DFT results

Formula & Symmetry & Case & Method & Remark & Result \\
\hline
bixbyite indium(III) oxide & Ia$\bar{3}$ & substitutional Sc on the In site, Wyckoff 24d, CN = 6 (O), d$_{avg}$ = 2.19 Å & r²SCAN & - & Bader charge of the Sc atom (defect charge 0) 2.12 e \\
hexacoordinate site on the (100) face of ScF$_{3}$ & - & top Sc atom (originally bonded to 6 F) carrying 3 CH3 (the surface has 3 F fewer), 1.62 nm^2 surface supercell & r²SCAN+rVV10 & - & Bader charge of the Sc atom 2.06 e; total Bader charge of the ligands -1.68 e; outward displacement of the Sc atom 0.19 Å; length of the Sc atom's shortest bond to the surface 2.02 Å; number of the Sc atom's remaining bonds to the surface 3 \\
adsorbate-free AlN(11$\bar{2}$0) & - & reaction Sc (adatom) + Al (top layer) → Sc (top layer) + Al (adatom) (incorporation of an adatom), periodic surface cell, 1.07 nm² & r²SCAN+rVV10 & includes a rearrangement of the surface & Bader charge of the Sc atom (in the top layer) 1.89 e \\
clean (111) surface of bixbyite Sc$_{2}$O$_{3}$ & - & top Sc atom (originally bonded to 5 O) carrying 3 acac (the surface has 3 H on its O atoms), 1.67 nm^2 surface supercell & r²SCAN+rVV10 & a state may be metastable & Bader charge of the Sc atom 2.13 e; total Bader charge of the ligands -2.42 e; outward displacement of the Sc atom 1.44 Å; length of the Sc atom's shortest bond to the surface 2.01 Å; number of the Sc atom's remaining bonds to the surface 2 \\
zincblende indium(III) phosphide & F$\bar{4}$3m & substitutional Sc on the In site & r²SCAN+rVV10 & - & Bader charge of the Sc atom (defect charge 0) 1.73 e \\
2H-tungsten diselenide & - & substitutional Sc on the W site & r²SCAN+rVV10 & - & Bader charge of the Sc atom (defect charge -2) 1.58 e; Bader charge of the Sc atom (defect charge -3) 1.57 e \\
rutile magnesium fluoride & P4$_{2}$/mnm & substitutional Sc on the Mg site & r²SCAN & - & Bader charge of the Sc atom (defect charge +1) 2.28 e; Bader charge of the Sc atom (defect charge 0) 1.70 e \\
bixbyite yttria & - & substitutional Sc on the Y site, substitutional site 8a, coordination number 6 with O ligands, mean bond length at the site 2.28 Å & r²SCAN & - & Bader charge of the Sc atom (defect charge 0) 2.12 e \\
zincblende gallium(III) arsenide & - & substitutional Sc on the Ga site & r²SCAN & - & Bader charge of the Sc atom (defect charge 0) 1.67 e \\
α-silicon nitride & - & substitutional Sc on the Si site, 6c site, 4-fold coordinated by nitrogen, average site–N distance 1.74 Å & r²SCAN & may be far off, from a poor partition & Bader charge of the Sc atom (defect charge +1) 1.97 e; Bader charge of the Sc atom (defect charge -1) 1.92 e \\
α-aluminum oxide & - & substitutional Sc on the Al site & r²SCAN & - & Bader charge of the Sc atom (defect charge 0) 2.08 e; Bader charge of the Sc atom (defect charge -1) 1.56 e \\
ceria (cerium dioxide) & Fm$\bar{3}$m & substitutional Sc on the Ce site & r²SCAN & - & Bader charge of the Sc atom (defect charge +2) 2.13 e; Bader charge of the Sc atom (defect charge +1) 2.13 e; Bader charge of the Sc atom (defect charge -1) 2.16 e \\
B-tantala & - & substitutional Sc on the Ta site & r²SCAN & - & Bader charge of the Sc atom (defect charge 0) 2.13 e; Bader charge of the Sc atom (defect charge -1) 2.15 e; Bader charge of the Sc atom (defect charge -2) 2.14 e \\